Calculations on tetragonal Sr2ScBiO6 in No. 123 (same cell size and shape as Sr2ScNbO6) with hybrid DFT (HSE06) (remark: doubtful: the step to a band edge, which was taken from another method's bands, may not hold here) yield a calculated minimum vertical band gap of 1.076 eV. With DFT-PBEsol, we obtain for hexagonal Ti3B2Si in No. 194 a density of states within about 0.4 eV of the Fermi energy of 0.565 states/eV per atom. In the lab, SrS (Fm-3m) shows a bulk modulus of 58 GPa. With SevenNet-l3i5 (machine-learned potential), we obtain for rock-salt SrS in Fm-3m a compression modulus of 48 GPa. Calculations on ZnCdTe2 in P3m1 (-0.75% uniaxial strain along [11-20]) with DFT-PBE yield a conduction-band effective mass of 0.06 m₀.